First-principles data

InGaZnO4 (amorphous, low density, 4.75 g/cm³), Zn atom (bonded to 4 O at 1.88 to 2.06 Å), defect-free quenched configuration #8 by DFT (r2SCAN) (remark: such values missed their lab check; a learned potential made the glass) => ⁶⁷Zn NMR quadrupolar coupling parameter C_Q 28.7 MHz, EFG tensor asymmetry 0.58